{"compound": "Ta₃NbC₄ (tantalum niobium carbide)", "space_group": "No. 221", "method": "DFT-r2SCAN", "volume [Å³/atom]": 11.1}